Computed values

formula, symmetry, system, functional, calculated band gap [eV]
Ba6CaMg, I4/mmm, "(100) surface, 9.5 Å film", HSE12s, 0.0
RhPt3In, Cmcm, "(001) face, 7.9 Å thick layer", r²SCAN+D3(BJ)-ATM, 0.0
CdAl4P4S, Cm, -, MS0, 2.4
Fe2CrMn, Immm, -, PBEsol, 0.0
Pd3Ag4, Immm, "(010) face, 5.9 Å thick layer", HSE06, 0.0
NbCrSi, P-62m, "(10-10) surface, 11.4 Å film", HSE06, 0.0
VW2, I4/mmm, "(001) face, 9.2 Å thick layer", r2SCAN, 0.0
Ti4AlN2O, Amm2, -, HSE06, 0.0